Calculated properties

Calculations on a single C atom adsorbed on Rh(100) with r2SCAN+rVV10 (remark: the program warned about an electronic state) yield a d_min(adatom–Rh) at the saddle point of the lowest-energy hopping path of 1.79 Å, a perpendicular height at the transition state for the most favourable hop, referenced to the clean surface's highest atom of 1.19 Å, a Bader partial charge at the lowest-barrier hop's transition state of -0.31 e and an unsigned Hirshfeld spin moment of the adatom in the transition state for the easiest hop of 0.00 μ_B.